With r2SCAN, we obtain for trigonal BaMgO2 [P3121, no. 152] a maximum electromechanical coupling coefficient k_t² of 2.5 %, a d_33,max of 7.9 pC/N, a maximum longitudinal piezoelectric stress coefficient of 0.61 C/m², a max. clamped-film piezoelectric constant e31,f of 0.95 C/m², a maximum piezoelectric voltage constant g_33 of 69.3 mV m/N and a max. harvester FoM e31,f²/ε of 8.5 GPa.

Calculations on orthorhombic Zn2NF (zinc nitride fluoride) [Pna21, no. 33] with r2SCAN yield a maximum electromechanical coupling coefficient k_t² of 6.1 %, a d_33,max of 5.7 pC/N, a maximum longitudinal piezoelectric stress coefficient of 0.47 C/m², a max. clamped-film piezoelectric constant e31,f of 0.30 C/m², a maximum piezoelectric voltage constant g_33 of 97.3 mV m/N and a max. harvester FoM e31,f²/ε of 1.5 GPa.

Calculations on rhombohedral GaO(OH) (gallium oxyhydroxide) [R3m, no. 160] with r2SCAN yield a maximum electromechanical coupling coefficient k_t² of 43.7 %, a d_33,max of 16.3 pC/N, a maximum longitudinal piezoelectric stress coefficient of 3.06 C/m², a max. clamped-film piezoelectric constant e31,f of 0.76 C/m², a maximum piezoelectric voltage constant g_33 of 139.6 mV m/N and a max. harvester FoM e31,f²/ε of 6.7 GPa.

Calculations on trigonal Zn(OH)2·H2O [P31c, no. 159] with r2SCAN yield a maximum electromechanical coupling coefficient k_t² of 9.2 %, a maximum longitudinal piezoelectric stress coefficient of 0.43 C/m², a hydrostatic piezoelectric coefficient d_h of 9.7 pC/N and a minimum principal strain per unit electric field along the polar axis of 1.7 pC/N.

Calculations on Mg3TaON3 [R3m] with r2SCAN yield a maximum electromechanical coupling coefficient k_t² of 32.5 %, a d_33,max of 49.6 pC/N, a maximum longitudinal piezoelectric stress coefficient of 6.45 C/m², a max. clamped-film piezoelectric constant e31,f of 7.76 C/m², a maximum piezoelectric voltage constant g_33 of 70.1 mV m/N and a max. harvester FoM e31,f²/ε of 82.7 GPa.

Calculations on NbO(PO4) [Cc] with r2SCAN yield a maximum electromechanical coupling coefficient k_t² of 28.6 %, a d_33,max of 19.0 pC/N, a maximum longitudinal piezoelectric stress coefficient of 2.81 C/m², a max. clamped-film piezoelectric constant e31,f of 1.15 C/m², a maximum piezoelectric voltage constant g_33 of 108.1 mV m/N and a max. harvester FoM e31,f²/ε of 7.8 GPa.

Calculations on orthorhombic ScAl2N3 [Cmc21, no. 36] with r2SCAN yield a maximum electromechanical coupling coefficient k_t² of 19.8 %, a d_33,max of 19.9 pC/N, a maximum longitudinal piezoelectric stress coefficient of 2.67 C/m², a max. clamped-film piezoelectric constant e31,f of 2.41 C/m², a maximum piezoelectric voltage constant g_33 of 103.6 mV m/N and a max. harvester FoM e31,f²/ε of 36.8 GPa.

Calculations on monoclinic ScGaAlN3 [Cc, no. 9] with r2SCAN yield a maximum electromechanical coupling coefficient k_t² of 13.6 %, a d_33,max of 14.3 pC/N, a maximum longitudinal piezoelectric stress coefficient of 2.14 C/m², a max. clamped-film piezoelectric constant e31,f of 1.77 C/m², a maximum piezoelectric voltage constant g_33 of 91.5 mV m/N and a max. harvester FoM e31,f²/ε of 22.8 GPa.

Calculations on monoclinic Li2ZrWN4 [Pc, no. 7] with r2SCAN yield a maximum electromechanical coupling coefficient k_t² of 22.7 %, a d_33,max of 26.4 pC/N, a maximum longitudinal piezoelectric stress coefficient of 2.79 C/m², a max. clamped-film piezoelectric constant e31,f of 1.54 C/m², a maximum piezoelectric voltage constant g_33 of 108.6 mV m/N and a max. harvester FoM e31,f²/ε of 14.3 GPa.

Calculations on monoclinic CaMg5Ta2O2N6 [Pm, no. 6] with r2SCAN yield a maximum electromechanical coupling coefficient k_t² of 31.3 %, a d_33,max of 56.5 pC/N, a maximum longitudinal piezoelectric stress coefficient of 6.08 C/m², a max. clamped-film piezoelectric constant e31,f of 6.32 C/m², a maximum piezoelectric voltage constant g_33 of 120.2 mV m/N and a max. harvester FoM e31,f²/ε of 85.7 GPa.

With r2SCAN+rVV10, we obtain for monoclinic Rb2NaSbSeS3 [Cm, no. 8] a maximum electromechanical coupling coefficient k_t² of 14.9 %, a d_33,max of 46.4 pC/N, a maximum longitudinal piezoelectric stress coefficient of 0.53 C/m², a max. clamped-film piezoelectric constant e31,f of 0.65 C/m², a maximum piezoelectric voltage constant g_33 of 491.4 mV m/N and a max. harvester FoM e31,f²/ε of 5.7 GPa.

Calculations on monoclinic HfTi2GeO8 [C2, no. 5] with r2SCAN yield a maximum electromechanical coupling coefficient k_t² of 3.0 %, a d_33,max of 10.0 pC/N, a maximum longitudinal piezoelectric stress coefficient of 1.66 C/m², a max. clamped-film piezoelectric constant e31,f of 1.46 C/m², a maximum piezoelectric voltage constant g_33 of 53.0 mV m/N and a max. harvester FoM e31,f²/ε of 12.2 GPa.